Computed values

With r2SCAN meta-GGA, we obtain for CuPd<sub>2</sub>CaSrGe<sub>3</sub> (P1) a mass per unit volume of 6.407 g/cm3, an average distance from each atom to its closest neighbor of 2.633 Å, a unit cell dimension a of 6.127 Å, a unit cell dimension b of 6.133 Å, a c lattice constant of 8.857 Å and a Ca–neighbour distance averaged over the 14 closest atoms of 3.280 Å.
With DFT (PBEsol), we obtain for the (10-10) RhMg<sub>2</sub> surface (P-62m) (12.9 Å film) an electron work function of 3.74 eV.
Calculations on Ni<sub>9</sub>Si<sub>2</sub>Sb (P4/mmm) with HSE06 hybrid DFT yield a formation energy from the elements of -0.31 eV per atom.
With SevenNet-l3i5 (machine-learned potential), we obtain for the neutral aluminum vacancy (V<sub>Al</sub>) (site 2 of 2) in Al<sub>2</sub>Ga<sub>6</sub>AsSb<sub>7</sub> (P3m1) (48-atom cell, from the pure elements) a formation enthalpy of 1.47 eV.
With r2SCAN meta-GGA, we obtain for Au<sub>4</sub>YCa<sub>3</sub> (Im-3m) a N(E) within ~0.4 eV of E<sub>F</sub> of 0.606 states/eV per atom.
Calculations on a germanium-for-antimony substitution (Ge<sub>Sb</sub>) in Cu<sub>3</sub>Y<sub>3</sub>Sb<sub>4</sub> (I-43d) (1 in 16) with r2SCAN meta-GGA yield a calculated widest gap in the density of states around E<sub>F</sub> of 0.283 eV and a calculated HOMO-LUMO energy gap ΔE<sub>HL</sub> of 0.000 eV.
Calculations on PtCo<sub>2</sub>Te<sub>6</sub> (P-31m) with BEEF-vdW yield a N(E) within ~0.2 eV of E<sub>F</sub> of 0.504 states/eV per atom.
Calculations on the neutral ruthenium vacancy (V<sub>Ru</sub>) (site 2 of 2) in GaRu<sub>4</sub>Sc<sub>5</sub> (P4/mmm) (40-atom cell, from the pure elements) with r2SCAN meta-GGA yield a formation enthalpy of 1.26 eV.
With optB88-vdW, we obtain for the (001) Sc<sub>3</sub>As<sub>2</sub>Se surface (Immm) (11.5 Å film) (remark: doubtful: it includes the strain energy of another functional's geometry) a surface energy γ of 1.72 J/m2.
With PET-OMat-S (machine-learned potential), we obtain for the (10-10) Fe<sub>3</sub>Cr<sub>3</sub>GeAs<sub>2</sub> surface (P-62m) (10.2 Å film) a surface energy γ of 1.65 J/m2.
With r2SCAN meta-GGA, we obtain for a tantalum-for-zirconium substitution (Ta<sub>Zr</sub>) (site 1 of 3) in Ga<sub>2</sub>Zr<sub>5</sub>C<sub>3</sub> (C2/m) (1 in 15) a N(E) within ~0.4 eV of E<sub>F</sub> of 0.292 states/eV per atom.
Calculations on the (001) surface of Mg2YGa4 (C2/c) (14.4 Å film) with HSE06 hybrid DFT yield a N(E) within ~0.2 eV of E<sub>F</sub> of 0.338 states/eV per atom.
Calculations on a zirconium-for-magnesium substitution (Zr<sub>Mg</sub>) in antifluorite Mg<sub>2</sub>Ge (Fm-3m) (1 in 16) with DFT (PBEsol) (remark: doubtful) yield a substitutional energy of 0.46 eV.
With DFT (PBEsol), we obtain for the (100) Pt<sub>8</sub>Fe surface (I4/mmm) (8.3 Å film) a N(E) within ~0.2 eV of E<sub>F</sub> of 1.337 states/eV per atom, a spin polarization near E<sub>F</sub> of -3.10 % and a maximum site-projected spin moment of 3.245 μB.
Calculations on Ag<sub>4</sub>Zr<sub>4</sub>Si<sub>3</sub>Ge<sub>5</sub> (I4mm) with PET-OMAD-S (machine-learned potential) yield an average volume per atom of 17.2 A^3/atom.
Calculations on Bi<sub>2</sub>ScSbTe<sub>6</sub> (Pm) with DFT-LDA (remark: doubtful) yield a m<sub>e</sub>* of 0.27 m₀.